First-principles data

formula, space group, method, m_e* [m₀]
H9PSi3, P21/c, r2SCAN+rVV10, 1.50